At the r2SCAN+rVV10 level, Ba3Ir (space group P63/mcm) shows a logarithmic volume derivative of the magnetic moment of -5.55 and a K of 9.4 GPa. At the r2SCAN level, Mn₃Pd₃Au₂ (space group Cmmm) shows a logarithmic volume derivative of the magnetic moment of 0.30 and a K of 143 GPa. According to r2SCAN, VMnCo₄Si₂ (space group R3̄m) has a logarithmic volume derivative of the magnetic moment of 0.24 and a K of 231 GPa. At the r2SCAN level, Mn12Fe17 (space group I-43m) shows a logarithmic volume derivative of the magnetic moment of 1.03 and a K of 114 GPa. At the r2SCAN level, Sc6ZnAl3 (space group P21/m) shows a logarithmic volume derivative of the magnetic moment of -0.32 and a K of 74.4 GPa. At the r2SCAN level, Cr₃GeN (space group P4̄2₁m) shows a logarithmic volume derivative of the magnetic moment of 1.13 and a K of 125 GPa. According to r2SCAN+U, Cu₃MnO₆ (space group P2₁/c) has a logarithmic volume derivative of the magnetic moment of 0.14 and a K of 148 GPa. According to r2SCAN, Sc₂MnRh₃ (space group Cmmm) has a logarithmic volume derivative of the magnetic moment of 0.38 and a K of 157 GPa. At the r2SCAN level, FePt₆Cu₅ (space group Immm) shows a logarithmic volume derivative of the magnetic moment of 0.12 and a K of 215 GPa. At the r2SCAN level, HfCoSi (space group Pnma) shows a logarithmic volume derivative of the magnetic moment of 3.17 and a K of 180 GPa. At the r2SCAN level, Y₄Mg₃Ir (space group P4/mmm) shows a logarithmic volume derivative of the magnetic moment of -2.82 and a K of 49.1 GPa. At the r2SCAN+rVV10 level, Ba₂AlBiSb (space group Pmmn) shows a logarithmic volume derivative of the magnetic moment of -1.75 and a K of 29.4 GPa.